O_i point defect near the interface of a-HfO2 on a-InGa3Zn2O8, on the a-HfO2 side, 0.7 Å from interface 1, bonds: 1 O at charge +2, 2 Hf and 2 Zn at charge -2 by TASK (remark: one site in one model; includes a wider rearrangement of the stack; not converged with the cell's size; its depth differs with its charge; the same calculation in HSE06 missed its lab check) -> effective correlation energy U (charge +1) 0.10 eV, effective correlation energy U (charge 0) 0.49 eV
Al vacancy in the interfacial region of pseudomorphic Al0.25Ga0.75N on GaN(0001), 6.1 Å inside Al0.25Ga0.75N, measured from interface 2 with the N-polar (000-1) face of GaN, bonded to 4 N by HSE06 hybrid DFT (remark: one site in one model; this method missed its lab check) -> effective correlation energy U (charge -1) 0.39 eV
Si vacancy near the interface of SiO2 on Si(001) under 1.5% biaxial tension, 2.1 Å into Si from interface 1, 4-fold Si-coordinated site by r2SCAN meta-GGA (remark: one site in one model; the defect moves or rebonds away from this site; includes a wider rearrangement of the stack; its rebonding leaves an atom further out short of a bond; the same calculation in HSE06 missed its lab check) -> effective correlation energy U (charge 0) 0.49 eV
vacant O site near the interface of the HfO2/SiO2 stack on the (110) face of Si, in amorphous SiO2, 0.2 Å from interface 1 with the upper Si(110) face, site coordinated by 2 Si by HSE06 hybrid DFT (remark: one site in one model; not converged with the cell's size; this method missed its lab check) -> effective correlation energy U (charge +1) -2.65 eV, effective correlation energy U (charge -1) -1.74 eV